orthorhombic AgCo2Zr2 [Immm, #71], under biaxial strain of +1.5% in the (001) plane, other dimensions fixed | DFT-r2SCAN | density of electronic states g(E) within roughly 0.2 eV on either side of the Fermi level: 0.560 states/eV per atom | spin polarisation in the vicinity of the Fermi level: -3.09 % | maximum site-projected spin moment: 1.010 Bohr magnetons | elastic strain energy: 7.209 meV/atom | mean in-plane stress σ∥ (positive = tensile): 4.474 GPa
hexagonal AgAuRb2Te2 [P-6m2, #187] | DFT-r2SCAN | volume: 34 Å3/atom
triclinic Al4Br4S2SeTe [P1, #1] | HSE06+D3 | largest normal-mode wavenumber at the simulation cell's Brillouin-zone center: 500.7 cm^-1 | ΔE_mix vs. P-1 Al2SeSBr2 and P-1 Al2TeSBr2: 3.790 meV/atom
SrCuIn3 [I4mm], on the lattice of LaCuIn3 | HSEsol | calculated electronic band gap: 0.0 eV
trigonal Bi2CaMg2 [P-3m1, #164], under biaxial strain of +1.5% in the (0001) plane | vdW-DF3-opt2 | elastic strain energy: 3.380 meV/atom | mean in-plane stress σ∥ (positive = tensile): 1.197 GPa
hexagonal B4LaZr [P6/mmm, #191] | DFT-r2SCAN | density of electronic states g(E) within roughly 0.2 eV on either side of the Fermi level: 0.290 states/eV per atom | G_Hill: 169.9 GPa | Young's modulus (Voigt–Reuss–Hill average): 385.9 GPa | c11: 401.4 GPa | c12: 44.52 GPa | c13: 78.07 GPa
In2Al2NP3 [Amm2] | DFT-r2SCAN (remark: without LO-TO splitting) | highest phonon wavenumber at q = 0 (without LO–TO splitting): 589 cm^-1
rhombohedral ordered Cd0.75Hg0.25Se [R3m, #160] | DFT-PBEsol | minimum optical phonon frequency ω_min at the Γ point (imaginary modes negative): 21.78 cm^-1
TiSi3O8 [Pmmm] | rigid-ion Morse (force field) | volume: 9 Å3/atom
CaCd2O3 [P-3m1] | DFT-PBEsol | formation energy: -1.7 eV atom⁻¹
hexagonal Ru2Si [P-62m, #189] | rMS-RPBEl | volume: 13 Å3/atom
tetragonal Ba2IrO4 [I4/mmm, #139], -1.5% [110] uniaxial strain | DFT-HSE06 | volume: 15 Å3/atom